Within r2SCAN+rVV10, C₁₁H₁₈N₈O₃ in Pmn2₁ is found to have a conduction-band density-of-states effective mass of 9.4 m_0, an effective DOS Nc (T = 300 K) of 7.2e+20 cm^-3, a splitting between the lowest and second-lowest conduction bands of 0.00 eV, an effective hole mass of 19 m_0, a m*_DOS,h of 15 m_0 and an effective density of states at the valence band edge at 300 K of 1.4e+21 cm^-3.

CoPd₃Se₈ in C2/m was studied in r2SCAN+rVV10, where its first-neighbor distance r(Co–Se) equals 2.38 Å and its first-neighbor distance r(Pd–Se) equals 2.50 Å.

Within r²SCAN, Ti6CBi in R-3m is found to have a volume-normalized absorption cross section of a small nanosphere in water (400–700 nm) of 14 μm²/μm³ and a volume-normalized absorption cross section of a small nanosphere in water (700–1350 nm) of 3.7 μm²/μm³.

Na3Co(CO3)(PO4) in P21 was studied in r2SCAN+U, where its magnetization M equals 0.00 μ_B/atom.

Within HSE, dittmarite-type NH₄MnPO₄·H₂O is found to have a max. abs. magnetic moment per Mn atom (within atomic spheres) of 4.23 μ_B.

Within r2SCAN+rVV10 shifted to the HSE06 gap, Pd(NH3)4Cl2·4NH3 in P21/c is found to have an energy at which direct absorption first reaches 1 per micrometre of 5.82 eV, a theoretical blueshift of the absorption onset from the bandgap of 0.53 eV, an energy at which direct absorption first reaches 10 per micrometre of 6.39 eV, an absorption coefficient at 589 nm from direct transitions of 0.00 per μm and an ideal PCE at 0.5 μm absorber thickness (direct transitions only) of 0.0 %.

Within r2SCAN+rVV10, NaTl2NpCl6 in C2/m is found to have a me* (5° from [100]) of 6.2 m_0, an electron effective mass me* along the b direction of 11 m_0 and an electron effective mass at 5° from the normal to the ab plane of 18 m_0.

Sr₂CuAuAl₄ in Amm2 was studied in r²SCAN, where its imaginary part of the dielectric constant due to interband transitions at 0.5 eV equals 47, its imaginary part of the dielectric constant due to interband transitions at 0.75 eV equals 36, its imaginary part of the dielectric constant due to interband transitions at 1 eV equals 22, its imaginary part of the dielectric constant due to interband transitions at 1.25 eV equals 18, its imaginary part of the dielectric constant due to interband transitions at 1.5 eV equals 16 and its imaginary part of the dielectric constant due to interband transitions at 2 eV equals 16.

Within r²SCAN, SrPt₅P₂ in Immm is found to have a mean ε2 over 800–2500 nm (interband only, no Drude term) of 32.

Within r2SCAN+rVV10, Cs₃RbK₂Cl₆ in C2/m is found to have a hole effective mass at 18 degrees from the crystallographic c direction of 5.5 m_0, an effective hole mass along a direction tilted 18° from the normal to the b–c plane of 6.1 m_0 and a hole effective mass along b of 6.8 m_0.

Within r²SCAN, Ac(SeO₄)Cl in C2/m is found to have an atomic volume of 19.5 Å3/atom.

BaTi₂(P₂O₇)₂ in C2/c was studied in r2SCAN+U, where its average atomic basin volume of barium from Bader analysis equals 24.6 Å^3, its average atomic basin volume of titanium from Bader analysis equals 8.3 Å^3, its average atomic basin volume of phosphorus from Bader analysis equals 2.8 Å^3 and its average atomic basin volume of oxygen from Bader analysis equals 15.8 Å^3.

Within r²SCAN, Hf₂Ti₃Zn₃ in Pmmm is found to have a hafnium electric field gradient (Vzz) of 2.01 ×10²¹ V/m², a Hf-site field-gradient asymmetry parameter of 0.21, a magnitude of CQ(Hf) of 164 MHz and a highest ν_NQR(Hf) of 35.0 MHz.

Within r²SCAN, La₂Ni₃AgSi₄ in P-4m2 is found to have a real permittivity ε′ at 633 nm of 0.36 and an ε″(633 nm) of 14.

In₆GaBi₂ in C2/m was studied in r2SCAN+rVV10, where its imaginary part of the dielectric constant due to interband transitions at 3 eV equals 9.7 and its imaginary part of the dielectric constant due to interband transitions at 5 eV equals 2.1.

Hf₂Zr₂Al₃ in P6/mmm was studied in r²SCAN (remark: metallic, and in good metals electrons carry most of the heat), where its electron thermal conductivity ke at 300 K (WF law) equals 29 W/m-K, its bulk/shear modulus ratio equals 1.24, its longitudinal wave velocity equals 5.70 km s⁻¹, its speed of sound (transverse waves) equals 3.55 km s⁻¹, its average speed of sound equals 3.92 km s⁻¹, its Debye temperature θD equals 434 K and its minimum phonon thermal conductivity equals 0.99 W/m-K.

Within r²SCAN, Sc₂PtIn₈ in P4/mmm is found to have an In 5p electron count per atom (filled states) of 2.1 and a barycentre of the filled part of the In 5p band referenced to the Fermi energy of -3.70 eV.

BaAgAl₂Sn in I4mm was studied in r²SCAN, where its first-neighbor distance r(Ag–Al) equals 2.64 Å, its first-neighbor distance r(Al–Sn) equals 2.87 Å and its first-neighbor distance r(Ba–Sn) equals 3.50 Å.

Within r²SCAN, YNiRh2Si2 in Imma is found to have a volume-normalized absorption cross section of a small nanosphere in water (400–700 nm) of 16 μm²/μm³ and a volume-normalized absorption cross section of a small nanosphere in water (700–1350 nm) of 5.1 μm²/μm³.

MoPt₂Cu in Pmmm was studied in r²SCAN, where its average partial charge on molybdenum by Bader partitioning equals 1.01 e, its average partial charge on platinum by Bader partitioning equals -0.63 e and its average partial charge on copper by Bader partitioning equals 0.26 e.

Within r²SCAN, Sc4Rh5Ga in P4/mmm is found to have a Sc 3d electron count per atom (filled states) of 1.8, a barycentre of the filled part of the Sc 3d band referenced to the Fermi energy of -2.74 eV, a Rh 4d electron count per atom (filled states) of 8.4, a barycentre of the filled part of the Rh 4d band referenced to the Fermi energy of -2.92 eV, a Ga 4s electron count per atom (filled states) of 1.1 and a barycentre of the filled part of the Ga 4s band referenced to the Fermi energy of -7.62 eV.

Rb₃Na(BO₃)₂ in P-3m1 was studied in r²SCAN, where its ab-plane hole mass equals 3.4 m_0.

Pb₂OsO₅ in Immm was studied in r²SCAN, where its N(EF) equals 0.38 per eV per atom.

Within r²SCAN, Pt5P2 in C2/c is found to have an average partial charge on platinum by Bader partitioning of -0.16 e and an average partial charge on phosphorus by Bader partitioning of 0.40 e.

Within HSE, YO in P-3m1 is found to have a theoretical energy band gap of 1.15 eV.

Within r²SCAN, EuTl₃ in Pm-3m is found to have an average partial charge on europium by Bader partitioning of 1.24 e and an average partial charge on thallium by Bader partitioning of -0.41 e.

Sr2MnMoO6 in I4/m was studied in r2SCAN+U, where its magnitude of CQ(Mn) equals 13.4 MHz, its highest ν_NQR(Mn) equals 3.56 MHz, its molybdenum electric field gradient (Vzz) equals -0.92 ×10²¹ V/m², its Mo-site field-gradient asymmetry parameter equals 0.49, its magnitude of CQ(Mo) equals 0.487 MHz and its highest ν_NQR(Mo) equals 0.140 MHz.

Sr2MgAu in R3m was studied in r²SCAN, where its first-neighbor distance r(Mg–Au) equals 2.68 Å, its first-neighbor distance r(Sr–Au) equals 3.44 Å and its first-neighbor distance r(Sr–Mg) equals 3.45 Å.

Within r²SCAN, CaNiRu in Imma is found to have a 450 nm reflectance of 59 %, a 550 nm reflectance of 63 %, a 633 nm reflectance of 64 % and a 650 nm reflectance of 64 %.

YIrIn in P-62m was studied in r²SCAN, where its In 5p electron count per atom (filled states) equals 2.1 and its barycentre of the filled part of the In 5p band referenced to the Fermi energy equals -2.97 eV.

Ba₅AuZn₄ in P4/mmm was studied in r²SCAN, where its N(EF) equals 0.87 per eV per atom.

CaPd₄GaSn₂ in R-3m was studied in r²SCAN, where its bulk modulus K equals 76 GPa.